Computed values

## orthorhombic ScZrSi₄ (space group Amm2, #38)
r²SCAN, for the best-conducting or the mean polarisation results
first plasmon energy Ep (best-conducting or mean polarisation): 17.88 eV

## SrCaAu2 (space group Fm-3m), wavelength: 633, thickness: 10
PBEsol, for the best-conducting or the mean polarisation results
remark: above a zero of ε1 at 2.19 eV that is too damped to count
first plasmon energy Ep (best-conducting or mean polarisation): 6.34 eV

## tetragonal LiGe (space group I4₁/amd, #141)
r²SCAN, for the best-conducting or the mean polarisation results
remark: above a zero of ε1 at 1.54 eV that is too damped to count
first plasmon energy Ep (best-conducting or mean polarisation): 15.48 eV

## orthorhombic Na₃Au (space group Cmme, #67), wavelength: 633, thickness: 10
PBEsol, for the best-conducting or the mean polarisation results
first plasmon energy Ep (best-conducting or mean polarisation): 7.15 eV

## monoclinic TiTeSe (space group P2/m, #10)
r²SCAN, for the best-conducting or the mean polarisation results
first plasmon energy Ep (best-conducting or mean polarisation): 6.27 eV

## YPdGa (space group Pnma), wavelength: 633, thickness: 10
PBE, for the best-conducting or the mean polarisation results
first plasmon energy Ep (best-conducting or mean polarisation): 12.90 eV

## orthorhombic SrPtGa (space group Pnma, #62)
r²SCAN, for the best-conducting or the mean polarisation results
first plasmon energy Ep (best-conducting or mean polarisation): 12.19 eV

## tetragonal Mg₂Hg₂In (space group I4mm, #107)
r²SCAN, for the best-conducting or the mean polarisation results
first plasmon energy Ep (best-conducting or mean polarisation): 10.07 eV

## cubic Li₂ZnIn (space group F4̄3m, #216)
r²SCAN+rVV10, for the best-conducting or the mean polarisation results
first plasmon energy Ep (best-conducting or mean polarisation): 2.11 eV

## orthorhombic Ac₂NiPo₆ (space group Amm2, #38)
r²SCAN+rVV10, for the best-conducting or the mean polarisation results
remark: above a zero of ε1 at 3.44 eV that is too damped to count
first plasmon energy Ep (best-conducting or mean polarisation): 12.75 eV

## cubic SrMo₂O₆ (space group Fm3̄m, #225)
r²SCAN, for the best-conducting or the mean polarisation results
first plasmon energy Ep (best-conducting or mean polarisation): 2.23 eV

## hexagonal CaMoB₄ (space group P6/mmm, #191), wavelength: 800, thickness: 10
PBEsol, for the best-conducting or the mean polarisation results
first plasmon energy Ep (best-conducting or mean polarisation): 19.30 eV